Calculated properties

[r²SCAN] BiIn3Ag12 [Im-3m]: volume = 18.9 Å³/atom
[GGA-PBEsol] Ti2Si5C7 [R3m]: volume = 11.1 Å³/atom
[GAM] Y3Co2Zn [P4/mmm]: volume = 21.1 Å³/atom
[r²SCAN] SnGe2C4Si [I-42m]: volume = 12.4 Å³/atom
[HSE] Ni2Li [Imma]: volume = 11.2 Å³/atom
[BEEF-vdW] Mg2Ca6N [Fm-3m]: volume = 30.9 Å³/atom
[SevenNet-0 (machine-learned potential)] CaV3O8 [C2/m]: volume = 14.0 Å³/atom
[SevenNet-0 (machine-learned potential)] Nb4W2CoCu [R-3m]: volume = 15.9 Å³/atom
[SevenNet-0 (machine-learned potential)] AlGa2B2As5 [R3m], R3m-ordered, unlike-pair fraction 10%: volume = 19.2 Å³/atom
[r²SCAN] CaO2 [I4/mmm]: volume = 12.1 Å³/atom
[GGA-PBEsol] Ag2HgSiOTe3 [Cm]: volume = 27.4 Å³/atom
[r²SCAN] TiRuLa2O6 [P4/mmm]: volume = 12.3 Å³/atom